Simulation summary

Formula & Symmetry & System & Functional & Remark & Result \\
\hline
BaZn & Cmcm & - & PBEsol & - & density of states within about 0.2 eV of the Fermi level 0.856 states/eV per atom; mean Fermi velocity 3.069 10⁵ m/s; Drude plasma energy (mean over directions) 2.738 eV; resistivity times mean free path, ρλ (mean over directions) 25.15 10⁻¹⁶ Ω m² \\
D022 VPd3 & I4/mmm & +1.5% shear strain between [100] and [001] & PBEsol+SOC & - & density of states within about 0.2 eV of the Fermi level 0.856 states/eV per atom; largest spin moment on one atom 0.497 μB; largest orbital moment on one atom, in size 0.005 μB \\
TiAuZn$_2$ & P4/mmm, tetragonal & - & HSE06 & - & density of states within about 0.2 eV of the Fermi level 0.629 states/eV per atom; mean Fermi velocity 5.042 10⁵ m/s; shear modulus (Hill average) 42.71 GPa; Young's modulus (Hill average) 114.5 GPa; elastic constant C11 153.5 GPa; elastic constant C12 122.8 GPa \\
Ag$_4$IrCu & I422, tetragonal & fixed Mg$_4$IrCu cell & HSE06 & - & density of states within about 0.2 eV of the Fermi level 0.268 states/eV per atom \\
NiAu3 & I4/mmm & - & WC & - & density of states within about 0.2 eV of the Fermi level 0.603 states/eV per atom; energy relative to the P4/mmm structure 41.71 meV/atom \\
HfPdAgSn & F-43m, cubic & fixed HfPdAgAl cell & HSE06 & - & density of states within about 0.2 eV of the Fermi level 0.274 states/eV per atom; mean Fermi velocity 8.510 10⁵ m/s \\
Zr$_3$CN$_2$ & Immm, orthorhombic & - & HSE12s & - & density of states within about 0.2 eV of the Fermi level 0.235 states/eV per atom \\
Ag$_8$Al & I4/mmm, tetragonal & (110) plane strained biaxially by +3% & HSE06 & - & density of states within about 0.2 eV of the Fermi level 0.241 states/eV per atom; energy relative to the unstrained cell 6.589 meV/atom; mean in-plane stress, positive in tension 1.317 GPa \\
LaYGe$_2$ & Amm2, orthorhombic & - & PBEsol & - & density of states within about 0.2 eV of the Fermi level 0.696 states/eV per atom; mean Fermi velocity 3.390 10⁵ m/s; shear modulus (Hill average) 46.33 GPa; Young's modulus (Hill average) 115.8 GPa; Drude plasma energy (mean over directions) 3.207 eV; resistivity times mean free path, ρλ (mean over directions) 19.37 10⁻¹⁶ Ω m² \\
TiTaAl$_2$ & P2/m, monoclinic & - & r²SCAN & - & density of states within about 0.2 eV of the Fermi level 0.828 states/eV per atom; mean Fermi velocity 2.906 10⁵ m/s \\
HfTaN$_2$ & P-3m1, trigonal & - & LDA & - & density of states within about 0.2 eV of the Fermi level 0.398 states/eV per atom; mean Fermi velocity 4.996 10⁵ m/s \\
WAu$_5$ & Cmmm, orthorhombic & - & SCAN+rVV10 & - & density of states within about 0.2 eV of the Fermi level 0.661 states/eV per atom \\
WC-type MoN & P-6m2 & +2.25% shear strain between [1-100] and [11-20] & MS2 & - & density of states within about 0.2 eV of the Fermi level 0.548 states/eV per atom; mean Fermi velocity 6.347 10⁵ m/s \\
CaRuAl$_2$ & P4/mmm, tetragonal & - & WC & - & density of states within about 0.2 eV of the Fermi level 0.360 states/eV per atom; mean Fermi velocity 4.568 10⁵ m/s \\
Mg$_2$CdN$_2$ & I4/mmm, tetragonal & fixed Mg$_2$ZnN$_2$ cell & r²SCAN & - & density of states within about 0.2 eV of the Fermi level 0.101 states/eV per atom \\
Ti$_3$TaAl$_2$C$_2$ & P3m1, trigonal & - & OFR2 & - & density of states within about 0.2 eV of the Fermi level 0.360 states/eV per atom \\
ZrTiAg & I4mm, tetragonal & -2% [100] uniaxial strain & PBEsol & - & density of states within about 0.2 eV of the Fermi level 0.846 states/eV per atom; mean Fermi velocity 2.990 10⁵ m/s; energy relative to the unstrained cell 2.733 meV/atom; uniaxial stress, positive in tension -2.095 GPa \\
zirconium monosulfide & P4/nmm, tetragonal & (110) plane strained biaxially by +0.8% & rev-vdW-DF2 & - & density of states within about 0.2 eV of the Fermi level 0.695 states/eV per atom; energy relative to the unstrained cell 2.358 meV/atom; mean in-plane stress, positive in tension 2.480 GPa \\
Hf3Pd2Zn & P4mm & - & optB86b-vdW & - & density of states within about 0.2 eV of the Fermi level 0.811 states/eV per atom \\
Ba2RuRhGe2 & P-4m2 & -1% uniaxial strain along [100] & PBEsol & - & density of states within about 0.2 eV of the Fermi level 0.602 states/eV per atom; energy relative to the unstrained cell 0.784 meV/atom; uniaxial stress, positive in tension -0.944 GPa \\
MgSc$_2$Sn & P4/mmm, tetragonal & - & HSE06 & - & density of states within about 0.2 eV of the Fermi level 0.752 states/eV per atom; mean Fermi velocity 3.552 10⁵ m/s; shear modulus (Hill average) 42.01 GPa; Young's modulus (Hill average) 104.3 GPa; elastic constant C11 121.9 GPa; elastic constant C12 24.13 GPa \\
Mg5TiAl2 & C222 & - & LDA & - & density of states within about 0.2 eV of the Fermi level 0.755 states/eV per atom; spin polarisation near the Fermi level 9.87 %; largest spin moment on one atom 0.290 μB \\
TiSn & I4/mmm, tetragonal & - & SG4 & - & density of states within about 0.2 eV of the Fermi level 0.949 states/eV per atom; mean Fermi velocity 3.178 10⁵ m/s \\
Mg2Rh4GaSi & P4/mmm & - & r2SCAN+rVV10 & - & density of states within about 0.2 eV of the Fermi level 0.175 states/eV per atom \\
Ag$_5$Sn & C2, monoclinic & (100) plane strained biaxially by -1% & HSE06 & doubtful: this method may have relaxed the cell to another structure than the given one & density of states within about 0.2 eV of the Fermi level 0.222 states/eV per atom; energy relative to the unstrained cell 1.118 meV/atom; mean in-plane stress, positive in tension -1.101 GPa \\
SrCuSi & P-6m2, hexagonal & fixed SrGaSi cell & HISS+SOC & - & density of states within about 0.2 eV of the Fermi level 0.471 states/eV per atom; mean Fermi velocity 6.113 10⁵ m/s \\
Sr$_2$LuWO$_6$ & C2/m, monoclinic & strained +2.25% in shear between [100] and [010] & HSE12 & - & density of states within about 0.2 eV of the Fermi level 0.233 states/eV per atom; energy relative to the unstrained cell 2.241 meV/atom; shear stress 1.051 GPa \\
TiV$_3$ & Cmcm, orthorhombic & - & r²SCAN & - & density of states within about 0.2 eV of the Fermi level 1.545 states/eV per atom \\
ZrAl2 & P6/mmm & -1.5% uniaxial strain along [1-100] & HSE06 & - & density of states within about 0.2 eV of the Fermi level 0.292 states/eV per atom; mean Fermi velocity 8.160 10⁵ m/s; energy relative to the unstrained cell 2.282 meV/atom; uniaxial stress, positive in tension -2.705 GPa \\
V2CO & I41/amd & on the lattice of Ti2CO & HISS & - & density of states within about 0.2 eV of the Fermi level 0.381 states/eV per atom \\
BaNiGa$_2$ & R-3m, rhombohedral & - & r²SCAN & - & density of states within about 0.2 eV of the Fermi level 0.725 states/eV per atom; mean Fermi velocity 4.477 10⁵ m/s; Drude plasma energy (mean over directions) 4.759 eV; Drude plasma energy (in the basal plane) 5.452 eV; Drude plasma energy (along c) 2.914 eV; resistivity times mean free path, ρλ (mean over directions) 11.78 10⁻¹⁶ Ω m² \\
3R-tantalum disulfide & R3m, rhombohedral & - & r2SCAN+D3(BJ) & - & density of states within about 0.2 eV of the Fermi level 0.748 states/eV per atom; mean Fermi velocity 2.691 10⁵ m/s \\